Task: estimate the PBE result for orthorhombic TaBiO₂Se₂ (Cmmm).
Answer: formation enthalpy -1.1 eV atom⁻¹

Task: estimate the PBE result for rhombohedral ZnPbS₂ (R3m) (remark: doubtful: it includes the strain energy of another functional's geometry).
Answer: formation enthalpy -0.5 eV atom⁻¹

Task: estimate the MACE-MPA-0 (machine-learned potential) result for monoclinic Na₂GeO₂ (C2/c).
Answer: formation enthalpy -1.4 eV atom⁻¹

Q: What does PBE give for trigonal Ge₃SSeTe (P3m1)?
A: The formation enthalpy is -0.2 eV atom⁻¹.

Q: What does PET-OMat-S (machine-learned potential) give for rhombohedral ordered Mg₀.₂Hg₀.₈S₀.₈Se₀.₂ (R3m)?
A: The formation enthalpy is -0.4 eV atom⁻¹.

Q: What does SCAN give for orthorhombic InGaAsBi (Pmm2) (remark: doubtful: it includes the strain energy of another functional's geometry)?
A: The formation enthalpy is -0.1 eV atom⁻¹.

Task: estimate the LDA result for cubic NiTe₂ (Pa3̄).
Answer: formation enthalpy -0.1 eV atom⁻¹
Experimentally, NiTe2 (P-3m1) has a formation enthalpy of -0.304 eV/atom (298 K).

Q: What does r2SCAN+D3(BJ) give for trigonal ordered InP₀.₅As₀.₅ (P3m1)?
A: The formation enthalpy is -0.4 eV atom⁻¹.

Task: estimate the MACE-MPA-0 (machine-learned potential) result for rhombohedral LuSbO₃ (R3̄).
Answer: formation enthalpy -2.6 eV atom⁻¹

Q: What does MACE-MPA-0 (machine-learned potential) give for orthorhombic Hf₂SnSrO₆ (Pmm2)?
A: The formation enthalpy is -3.1 eV atom⁻¹.

Q: What does PET-OMat-S (machine-learned potential) give for hexagonal Zn₃YC₂ (P6/mmm)?
A: The formation enthalpy is 0.6 eV atom⁻¹.

Q: What does r2SCAN give for trigonal Sn₂Ge₃C₃ (P3m1)?
A: The formation enthalpy is 0.7 eV atom⁻¹.

Q: What does PBE+U give for monoclinic SnEu₂Na₄As₄ (Cc)?
A: The formation enthalpy is -0.7 eV atom⁻¹.

Q: What does PBE give for trigonal CdSn₂SeTe₂ (P3m1)?
A: The formation enthalpy is -0.4 eV atom⁻¹.

Q: What does PBE+U give for monoclinic Zn₂CoK₃F₉ (C2/m)?
A: The formation enthalpy is -2.8 eV atom⁻¹.

Task: estimate the optB88-vdW result for hexagonal ordered BaAgP₀.₅Sb₀.₅ (P6̄m2) (remark: doubtful: it includes the strain energy of another functional's geometry).
Answer: formation enthalpy -0.8 eV atom⁻¹

Task: estimate the MACE-MPA-0 (machine-learned potential) result for tetragonal Ni₃Pt₃FeCr (P4̄m2).
Answer: formation enthalpy -0.2 eV atom⁻¹

Task: estimate the PBEsol result for tetragonal MoTiN₂ (P4/mmm) (remark: doubtful: it includes the strain energy of another functional's geometry).
Answer: formation enthalpy -1.1 eV atom⁻¹

Q: What does revPBE give for L12 Fe3Pt (Pm-3m)?
A: The formation enthalpy is -0.1 eV atom⁻¹.

Task: estimate the r2SCAN result for tetragonal GeBiInSe₄ (I4̄m2) (remark: doubtful: it includes the strain energy of another functional's geometry).
Answer: formation enthalpy -0.3 eV atom⁻¹

Q: What does PET-MAD-S 1.6 (machine-learned potential) give for hexagonal Rh₃LaSi₂ (P6/mmm)?
A: The formation enthalpy is -1.1 eV atom⁻¹.

Task: estimate the vdW-DF-cx result for trigonal ordered WS₁.₅Te₀.₅ (P3̄m1) (P3m1-ordered, unlike-pair fraction 5%) (remark: doubtful: it includes the strain energy of another functional's geometry).
Answer: formation enthalpy -0.7 eV atom⁻¹

Q: What does PET-OMAD-S (machine-learned potential) give for trigonal Ti₂HfC₂N (P3̄m1)?
A: The formation enthalpy is -1.3 eV atom⁻¹.

Q: What does PBE+U give for triclinic TlV₈O₁₃ (P1)?
A: The formation enthalpy is -2.4 eV atom⁻¹.